DFT results

We ran DFT-r2SCAN on strontium titanium oxide (SrTiO3) (Pm-3m) (cubic perovskite, (110)[001] shear, remaining stress components relaxed) (remark: in r2SCAN the structure is unstable, or nearly so, even before it's strained) and found that its Sr-O bond length (most elongated bond of this type) under a shear strain of 38.5% is 3.158 angstrom, its Sr-O bond length (most elongated bond of this type) under a shear strain of 42% is 3.230 angstrom, its Sr-O bond length (most elongated bond of this type) under a shear strain of 45.5% is 3.305 angstrom, its Sr-O bond length (most elongated bond of this type) under a shear strain of 49% is 3.382 angstrom and its Sr-O bond length (most elongated bond of this type) under a shear strain of 52.5% is 3.458 angstrom.